wurtzite CoO(0001) with 5.7 bridging OH per nm² (a model of cobalt's native oxide) versus amorphous SiO2 with 4.1 OH per nm², initial uptake of MoCl5 after the inhibitor butanethiol (100 Pa; a full layer wherever it stays), precursor at 10 Pa
functional: transition-state theory on optB88-vdW//r2SCAN+rVV10 (no better than guessing on published processes)
remark: r2SCAN+rVV10 missed its lab check on sticking probabilities; first steps on ideal surfaces, not a film's selectivity; one patch of a glass that a learned potential made; the limits are for a further step that takes 1 s or no time; the slab has a lower form; this approach missed its lab check on selectivity; this method nearly closes the oxide's gap; uptake on SiO2 may be too low; uptake on oxidised Co is rough
lower end of the estimated range of log10 of the oxidised Co versus SiO2 uptake-rate ratio at 250 °C: -20.3
lower end of the estimated range of log10 of the oxidised Co versus SiO2 uptake-rate ratio at 400 °C: -16.3
lower end of the estimated range of log10 of the oxidised Co versus SiO2 uptake-rate ratio at 550 °C: -14.1
upper bound of the log10 uptake-rate ratio of oxidised Co to SiO2 at 250 °C: -18.8
upper bound of the log10 uptake-rate ratio of oxidised Co to SiO2 at 400 °C: -15.2
upper bound of the log10 uptake-rate ratio of oxidised Co to SiO2 at 550 °C: -12.5